{"compound": "α-cristobalite SiO2(101) surface with 4.9 single silanol groups per nm²", "system": "band of the O-H stretch of OH bonded to Si (the higher in wavenumber of 2 such; one mode per cell) at the reacting site after the step O-Hf(C5H5)(NMe2)2* → O-HfH(C5H5)(NMe2)* + MeN=CH2 (earlier: HfCp(NMe2)3 binds at O-H and loses NMe2 as HNMe2), cell area 1.6 nm²", "method": "r2SCAN+rVV10", "remark": "not checked against measurements; the product may have lower forms", "IR intensity per cell from the dynamic dipole normal to the surface [km/mol]": 230}
{"compound": "amorphous InGaZnO4 of low density (5.24 g/cm³)", "system": "Ga atom (bonded to 4 O at 1.82 to 1.85 Å), defect-free, quenched sample 1", "method": "LAK on r2SCAN geometries", "remark": "such values missed their lab check; a learned potential made the glass", "quadrupole interaction constant C_Q of the ⁷¹Ga nucleus [MHz]": 12.1}